Crystal; Space group; System; Theory; Specific surface energy [J/m²]
(201̄) Ba₁₅MgO₃₂Sn₈ surface; Cm; -; r2SCAN meta-GGA; 0.56
Lu2Ir3B6; Cmmm; (221) surface; r2SCAN meta-GGA; 2.00